DFT results

## Pt–diamond(001) interface
DFT (r2SCAN) results
interface energy per unit area: 3.42 J/m2

## ZrRh3(110) (Pm-3m)/Bi2Al4O9(010) (Pbam) interface
r²SCAN+rVV10 results
remark: this method failed a lab check: work of separation
work of separation (WoS): 1.62 J/m2

## Nb2Se3 on 4H-SiC(0001)
r²SCAN with HSE06 band edges results
remark: this method failed its lab check
n-type SBH: 0.59 eV
p-type SBH: 2.54 eV

## 4H-SiC with an a-Sr0.6Ti0.4O1.4 overlayer
dielectric-dependent PBE0 results
remark: a learned potential made the glass
calculated insulator band gap: 5.837 eV

## ZrPtGe(001) (Pnma)/SrMg2As2(0001) (P-3m1) interface
r²SCAN+rVV10 results
remark: this method failed a lab check: work of separation
work of separation (WoS): 1.69 J/m2

## I-42d AgAlS2(101) on P-4m2 Ga2AsP(100) [zincblende (110)]
r²SCAN+rVV10 results
work of separation (WoS): 0.75 J/m2
shortest film–substrate distance: 2.39 Å
interface dipole potential: 0.04 eV

## In0.3125Al0.6875As0.8125Sb0.1875/GaSb0.5As0.5, coherently strained to (001)-oriented InP
HSE06+SOC results
conduction band discontinuity ΔE_c (positive if higher in the second layer): -0.271 eV
valence band discontinuity ΔE_v (positive if higher in the first layer): -0.489 eV
calculated bandgap of the first layer: 1.501 eV
calculated bandgap of the second layer: 0.741 eV

## P-62m SrAs(10-10) on P42/mnm GeO2(110)
r²SCAN+rVV10 with HSE06 band edges results
valence band discontinuity ΔE_v (positive if higher in the film): 3.12 eV
conduction band discontinuity ΔE_c (positive if higher in the film): -0.06 eV

## crystalline RuZn on amorphous HfO2 with 7 O/nm² between them
r²SCAN with HSE06 band edges results
remark: a learned potential made the glass; doubtful
p-type SBH: 2.753 eV

## NbRuSb(100) (F-43m)/OsAs2(101) (Pnnm) interface
r²SCAN+rVV10 results
work of separation (WoS): 2.92 J/m2
shortest film–substrate distance: 2.40 Å
interface dipole potential: -1.03 eV

## VNi2–BP(001) interface
DFT (r2SCAN) results
interface energy per unit area: 1.30 J/m2

## Tl on ZnTe(110)
r²SCAN with HSE06 band edges results
remark: this method failed a lab check: a barrier's change between two contacts on one III–V crystal; this method failed a lab check: a barrier's change between two nitrides or other such compounds on Si or Ge
n-type SBH: 1.25 eV
p-type SBH: 0.71 eV

## Nb5Si3(110) (I4/mcm) on top of BaGeO3(001) (P2_12_12_1)
r²SCAN+rVV10 with HSE06 band edges results
remark: this method failed a lab check: a barrier's change between two metals on one substrate
n-type SBH: 0.23 eV
p-type SBH: 5.27 eV

## Fm-3m ScAs(100) on P-4m2 InGaSb2(001) [zincblende (100)]
r²SCAN+rVV10 results
shortest film–substrate distance: 2.47 Å
interface dipole potential: -0.17 eV

## Si with an a-Ge0.5Ti0.5O1.45N0.36 overlayer
dielectric-dependent PBE0 results
remark: a learned potential made the glass; this method failed its lab check
calculated insulator band gap: 4.711 eV

## WTe2(001) (Pmn2_1)/NdHg(111) (Pm-3m) interface
r²SCAN+rVV10 results
work of separation (WoS): 1.15 J/m2
shortest film–substrate distance: 2.99 Å
contact potential: 2.00 eV

## SnO2(101) (P4_2/mnm)/WSe2(0001) (P6_3/mmc) interface
r²SCAN+rVV10 results
work of separation (WoS): 0.48 J/m2
shortest film–substrate distance: 2.88 Å
interface dipole potential: 0.82 eV

## W(111) (Pm-3n)/InSe(0001) (P-6m2) interface
r²SCAN+rVV10 results
remark: this method failed a lab check: work of separation
work of separation (WoS): 2.03 J/m2

## RuSe2(100) (Pa-3)/Sr3P4(100) (Fdd2) interface
r²SCAN+rVV10 results
shortest film–substrate distance: 2.30 Å

## crystalline TiZrN2 on amorphous HfO2 with 7 O/nm² between them
r²SCAN with HSE06 band edges results
remark: a learned potential made the glass; doubtful
p-type SBH: 3.243 eV

## CaP(10-10) (P-62m)/HfSiO4(101) (I4_1/amd) interface
r²SCAN+rVV10 results
work of separation (WoS): 1.86 J/m2
shortest film–substrate distance: 2.22 Å
interface dipole potential: 0.39 eV

## AlP(110) (F-43m)/CuGaSe2(110) (I-42d) heterojunction
r²SCAN+rVV10 results
remark: this method missed its lab check
conduction band discontinuity ΔE_c (positive if higher in the film): 0.32 eV

## CaMg2Bi2(0001) (P-3m1)/K2Se(111) (Fm-3m) interface
r²SCAN+rVV10 results
work of separation (WoS): 0.53 J/m2
shortest film–substrate distance: 2.54 Å
interface dipole potential: 1.58 eV

## Nb2SiTe4 bilayer
r²SCAN+rVV10 results
normal stiffness: 50.1 GPa/nm
interlayer shear force constant per unit area: 15.4 GPa/nm
van der Waals gap (nucleus to nucleus): 3.429 Å